Simulation summary

## Sn7GeSi4C4 (Cm, No. 8)
r2SCAN results
D_calc: 5.967 g cm⁻³
mean nearest-neighbour (NN) spacing: 2.214 Å
a: 10.50 Å
unit cell dimension b: 6.281 Å
lattice parameter c: 8.978 Å
β angle of the conventional unit cell: 90.47 deg

## Zn2GaAl2InO8 (C2/m, No. 12)
PBE results
D_calc: 5.417 g cm⁻³
mean nearest-neighbour (NN) spacing: 1.974 Å
a: 10.31 Å
unit cell dimension b: 5.899 Å
lattice parameter c: 6.072 Å
β angle of the conventional unit cell: 124.3 deg